Simulation summary

Formula & Symmetry & Case & Functional & Shortest Co–Sb bond length, q = -1 [Å] & Displacement of Co from the lattice site in charge state -1 [Å] \\
\hline
zinc-blende InSb & F-43m & Co on In's site & r2SCAN+rVV10 & 2.56 & 0.10 \\